Computed values

a-ZrF4, reaction ZrBr3* + F* → Zr vacancy + ZrFBr3(g) at a top Zr atom (originally bonded to 6 F), lateral cell area of 1.39 nm²
functional: HSE06-D3(BJ)//r2SCAN+rVV10
remark: not checked against measurements; a state may be metastable; one site of one small amorphous model
desorption energy of the etch product: 1.82 eV

fluorine-terminated m-ZrO2(-111) with a F surface density of 18.0 nm⁻², reaction Zr(CF3COO)2* + 2 F* → Zr vacancy + ZrF2(CF3COO)2(g) at a top Zr atom (originally bonded to 6 F; already out on the surface, 6.4 Å from its lattice site), on a reconstructed surface, cell area 1.33 nm²
functional: ωB97M-V//r2SCAN+rVV10
remark: not checked against measurements; the surface has many rebuilt forms, and lower ones may exist; the surface is metastable, as it has a lower form
desorption energy of the etch product: 3.80 eV

α-AlF3(01-12), six-coordinated site, reaction Al(NH2)* + 2 F* → Al vacancy + AlF2(NH2)(g) at a top Al atom (originally bonded to 6 F), lateral cell area of 1.92 nm²
functional: RPBE//r2SCAN+rVV10
remark: not checked against measurements
desorption energy of the etch product: 3.57 eV

pristine MgO(100) surface, reaction MgCl2(NMe3)* + 2 H* (on O) → Mg vacancy holding 2 H + MgCl2(NMe3)(g) at a top Mg atom (originally bonded to 5 O), lateral cell area of 1.41 nm²
functional: ωB97M-V//r2SCAN+rVV10
remark: not checked against measurements; a state may be metastable
desorption energy of the etch product: 2.78 eV

HfF4(100) slab, reaction Hf(OH)* + 3 F* → Hf vacancy + HfF3(OH)(g) at a top Hf atom (originally bonded to 6 F), lateral cell area of 1.52 nm²
functional: ωB97M-V//r2SCAN+rVV10
remark: not checked against measurements
desorption energy of the etch product: 3.96 eV

SnF4(001) slab, reaction Sn(acnac)* + 3 F* → Sn vacancy + SnF3(acnac)(g) (acnac = 4-iminopent-2-en-2-olate) at a top Sn atom (originally bonded to 6 F), lateral cell area of 1.65 nm²
functional: RPBE//r2SCAN+rVV10
remark: not checked against measurements
desorption energy of the etch product: 1.20 eV

ZnF2(110) slab, reaction Zn(dmae)2* → Zn vacancy + Zn(dmae)2(g) (dmae = 2-dimethylaminoethoxide) at a top Zn atom (originally bonded to 5 F), lateral cell area of 1.65 nm²
functional: r2SCAN+rVV10
remark: not checked against measurements; a state may be metastable
desorption energy of the etch product: 5.45 eV

fluorinated wurtzite ZnO(10-10), with 11.9 F per nm², reaction Zn(acnac)2* → Zn vacancy + Zn(acnac)2(g) (acnac = 4-iminopent-2-en-2-olate) at a top Zn atom (originally bonded to 4 F and 1 O), 1.34 nm² cell
functional: HSE06-D3(BJ)//r2SCAN+rVV10
remark: not checked against measurements; the surface is metastable, as it has a lower form
desorption energy of the etch product: 2.91 eV

FeF3(01-12), fivefold site, reaction Fe(acac)3* → Fe vacancy + Fe(acac)3(g) at a top Fe atom (originally bonded to 5 F), lateral cell area of 1.33 nm²
functional: ωB97M-V//r2SCAN+rVV10
remark: not checked against measurements; a state may be metastable; another spin state is close in energy; crowded by its periodic images
desorption energy of the etch product: 3.46 eV

β-PbF2(111) slab, reaction PbBr2* → Pb vacancy + PbBr2(g) at a top Pb atom (originally bonded to 7 F), lateral cell area of 1.35 nm²
functional: rev-vdW-DF2//r2SCAN+rVV10
remark: not checked against measurements; may include a rearrangement of the surface; the vacancy's form may be peculiar to r2SCAN+rVV10
desorption energy of the etch product: 2.56 eV

GaF3(01-12), fivefold site, reaction GaBr3* → Ga vacancy + GaBr3(g) at a top Ga atom (originally bonded to 5 F), lateral cell area of 2.01 nm²
functional: RPBE//r2SCAN+rVV10
remark: not checked against measurements; a state may be metastable
desorption energy of the etch product: 0.29 eV

MgCl2(10-14), reaction Mg(dmpe)* + 2 Cl* → Mg vacancy + MgCl2(dmpe)(g) (dmpe = 1,2-bis(dimethylphosphino)ethane) at a top Mg atom (originally bonded to 5 Cl), 1.56 nm² cell
functional: ωB97M-V//r2SCAN+rVV10
remark: not checked against measurements
desorption energy of the etch product: 3.54 eV